Simulation summary

According to DFT (r2SCAN), monoclinic Ba2Bi2O2Te3 (C2/m) has a volume per atom of 30.8 A^3/atom. According to HISS, cubic MgTiCuZn (F-43m) has a volume per atom of 15.2 A^3/atom.